Calculated properties

Mo2 Nb1 Ta1 (space group Pm)
functional: OFR2
density of states within about 0.2 eV of the Fermi energy: 0.661 states/eV per atom
mean Fermi speed: 6.014 10⁵ m/s

AuCu (space group Pm-3m)
functional: DFT (r2SCAN)
density of states within about 0.2 eV of the Fermi energy: 0.274 states/eV per atom
mean Fermi speed: 13.03 10⁵ m/s
relative energy vs. the I41/amd polymorph: -13.84 meV per atom